First-principles data

Task: estimate the DFT-HSE06 result for EuCu2Ga2 (P4/nmm).
Answer: calculated band-gap energy 0.0 eV

Task: estimate the DFT-PBEsol result for PuGa2 (Fd-3m).
Answer: D(E) averaged from about 0.4 eV below to about 0.4 eV above EF 1.717 states/eV per atom, spin polarisation of the electronic states near the Fermi level 74.16 % and largest single-site spin moment (m_max) 5.246 μB

Task: estimate the HISS result for the (101) surface of La2BiTe (I41/amd) (11.6 Å film).
Answer: E_vac − EF 3.2 eV

Q: What does DFT-r2SCAN give for a (100)-oriented surface of YPt3As (I4mm) (6.0 Å thin film)?
A: The D(E) averaged from about 0.2 eV below to about 0.2 eV above EF is 0.479 states/eV per atom.

Task: estimate the DFT-r2SCAN result for a (0001)-oriented surface of Co2Ni3Cu (P-3m1) (6.1 Å thin film).
Answer: magnetic moment 1.0 μB/atom

Task: estimate the DFT-r2SCAN result for a (110)-oriented surface of Fe5Sb4 (I4/m) (13.1 Å thin film) (remark: doubtful).
Answer: E_vac − EF 4.6 eV

Q: What does DFT-r2SCAN give for oxygen-site chlorine (ClO) (next to 2 Bi and 1 In) in InBiO4 (P2/c) (substitution level 1/16)?
A: The substitutional energy is 1.6 eV.

Task: estimate the r2SCAN+D4 result for Br substituting for Se (site 2 of 4) in InGaSe2 (P-6m2) (1 in 24) (remark: doubtful).
Answer: substitutional energy 1.1 eV

Task: estimate the r2SCAN+D4 result for Al2SiO5 (Cmcm).
Answer: directionally averaged hole effective mass (harmonic mean) 2.045 m0

Q: What does DFT-PBEsol give for Ag2Tl2S3Se (P1)?
A: The calculated band-gap energy is 0.0 eV.

Task: estimate the WC result for a neutral barium-site vacancy (VBa) (4-fold site) in Ba4MgIn (P4/mmm) (24-atom simulation cell, with respect to the elemental phases) (remark: doubtful: it includes the strain energy of another functional's geometry).
Answer: formation energy E_f 2.1 eV

Q: What does DFT-PBEsol give for gallium-site calcium (CaGa) in wurtzite gallium phosphide (P6_3mc) (substitution level 1/18) (remark: doubtful)?
A: The total magnetic moment per cell is 0.270 μB and the largest single-site spin moment (m_max) is 0.027 μB.

Task: estimate the DFT-r2SCAN result for Y2RhPd (Fm-3m).
Answer: lattice constant a 6.912 Å, ρ_calc 7.785 g/cm3, average nearest-neighbor distance ⟨dNN⟩ 2.993 Å and min. internuclear distance 2.993 Å

Q: What does DFT (LDA) give for the (010) surface of Y2ScIn3Se6 (C2/m) (6.0 Å film)?
A: The calculated lowest direct band-gap energy E_dir is 0.656 eV.

Task: estimate the DFT-HSE06 result for NbCoNi3Ag (R3m).
Answer: calculated band-gap energy 0.0 eV

Q: What does GAM give for Mo substituting for Al in AlN (Fm-3m) (1 in 27)?
A: The total magnetic moment per cell is 3 μB and the largest single-site spin moment (m_max) is 2.214 μB.

Task: estimate the DFT-HSE06 result for a (100) film of Co3Ga (about 7 Å thick).
Answer: magnetic moment 1.2 μB/atom

Task: estimate the r2SCAN+rVV10 result for oxygen-site sulfur (SO) in AgNCO (P2_1/m) (substitution level 1/8).
Answer: calculated maximum bandgap in the neighbourhood of the Fermi energy 1.703 eV and calculated energy gap between occupied and unoccupied states 1.703 eV

Task: estimate the HISS result for a (100)-oriented surface of Co2Ge3O8 (C2/m) (14.3 Å thin film).
Answer: E_vac − E_VBM 6.7 eV

Task: estimate the rMGGAC result for CoPtAl6 (Cm).
Answer: magnetic moment 0.2 μB/atom

Task: estimate the r2SCAN+rVV10 result for LaFe2Si (R3m).
Answer: D(E) averaged from about 0.4 eV below to about 0.4 eV above EF 0.738 states/eV per atom, spin polarisation of the electronic states near the Fermi level -28.13 % and largest single-site spin moment (m_max) 2.492 μB

Task: estimate the DFT-r2SCAN result for a neutral arsenic-on-gallium antisite defect (AsGa) (site 1 of 2) in ordered In0.5Ga0.5As (I-42m) (32-atom simulation cell, with respect to the elemental phases).
Answer: formation energy E_f 2.3 eV

Q: What does r2SCAN+D3(BJ) give for zirconium-site scandium (ScZr) in cesium zirconate (Cmcm) (substitution level 1/6)?
A: The substitutional energy is 3.0 eV.

Q: What does BEEF-vdW give for SrMgZnF6 (P312)?
A: The bulk modulus is 64 GPa.

Q: What does DFT-r2SCAN give for vanadium-site iron (Fe_V) in V3Co (Pm-3n) (substitution level 1/24)?
A: The lattice constant a is 4.602 Å, the mean dopant-site bond length (CN = 14) is 2.654 Å and the volumetric strain based on volume per atom is -0.862 %.

Q: What does r2SCAN+SOC give for ordered Hf0.5Ti0.5TaSi (Pmc2_1)?
A: The V/N is 16 Å³ per atom.

Q: What does HISS give for Ti3C (Immm)?
A: The calculated band-gap energy is 0.0 eV.

Task: estimate the DFT-r2SCAN result for a (11-20)-oriented surface of CaZrNi2Sb2 (R3m) (4.3 Å thin film).
Answer: average nearest-neighbor distance ⟨dNN⟩ 2.495 Å, vertical distance between the film's topmost and bottommost nuclei 2.785 Å and min. internuclear distance 2.321 Å

Q: What does DFT-r2SCAN give for a substitutional nickel impurity (Ni_V) in bcc vanadium (substitution level 1/32)?
A: The lattice constant a is 2.974 Å, the mean dopant-site bond length (CN = 8) is 2.585 Å and the volumetric strain based on volume per atom is -0.896 %.

Task: estimate the DFT-PBEsol result for TaTeSe3 (Ama2).
Answer: V/N 24 Å³ per atom

Task: estimate the M06 result for ordered Mg0.25Cd0.25Zn0.5O (I-42m).
Answer: calculated maximum bandgap in the neighbourhood of the Fermi energy 3.181 eV and calculated energy gap between occupied and unoccupied states 3.181 eV

Q: What does OFR2 give for a neutral gallium-on-phosphorus antisite defect (GaP) in ordered Ga0.2Al0.8P0.8As0.2 (I-4) (40-atom host supercell) (remark: doubtful)?
A: The calculated maximum bandgap in the neighbourhood of the Fermi energy is 0.498 eV.